Calculated properties

SrBa$_{3}$Ge$_{2}$O$_{6}$ (P$\bar{3}$m1) ((10$\bar{1}$0)-plane biaxial strain: +2%, cell clamped out of plane) was studied in rev-vdW-DF2, where its calculated bandgap energy equals 2.24 eV.
Within r2SCAN, MoBaCl$_{6}$ (R$\bar{3}$) (remark: doubtful: so small a gap may close between the k-points) is found to have a calculated bandgap energy of 0.10 eV.